DFT results

## Sr5GaO2 [Cmmm]
DFT (r2SCAN) results
bulk modulus: 41 GPa